First-principles data

We ran r2SCAN meta-GGA on the S(As)-Be(Ga) associate in GaAs (gallium arsenide) (charge state 0) (remark: such values missed their lab check, which had only other elements; one k-point can split like atoms by about 0.3 eV) and found that its average change in gallium 2p binding energy from its perfect-crystal value for 3 atoms 3.1 Å from the defect center (initial-state approximation) is 0.50 eV, its average change in gallium 2p binding energy from its perfect-crystal value for 6 atoms 4.1 Å from the defect center (initial-state approximation) is -0.07 eV and its average change in gallium 2p binding energy from its perfect-crystal value for 2 atoms 5.0 Å from the defect center (initial-state approximation) is -0.05 eV.
When the H(i)-Be(Ga) associate in GaN (gallium nitride) (charge state 0) is calculated with r2SCAN meta-GGA (remark: such values missed their lab check, which had only other elements), the average change in gallium 2p binding energy from its perfect-crystal value for 3 atoms 3.0 Å from the defect center (initial-state approximation) is 0.07 eV, the average change in gallium 2p binding energy from its perfect-crystal value for 3 atoms 3.1 Å from the defect center (initial-state approximation) is -0.02 eV and the average change in gallium 2p binding energy from its perfect-crystal value for 3 atoms 3.4 Å from the defect center (initial-state approximation) is 0.01 eV.